Computed values

EtOH adsorbed on amorphous HfO2 with 6.7 F per nm² (coverage 0.84 per nm², intact) was studied in RPA+rSE@PBEsol//r2SCAN+rVV10 (remark: not checked against measurements; one small patch, and a learned potential made the glass; the surface is metastable, as it has a lower form; a bond of the surface opens), where its adsorption energy (negative if bound) equals -1.54 eV. CO adsorbed on Ir(111) precovered with 3.9 CO per nm² (1.03 nm² cell) was studied in optB88-vdW//rev-vdW-DF2 (remark: the same calculation in rev-vdW-DF2 missed its lab check on clean surfaces), where its adsorption energy E_ads (negative = bound) equals -1.88 eV and its change in adsorption energy relative to the clean surface (positive = weaker binding) equals 0.25 eV.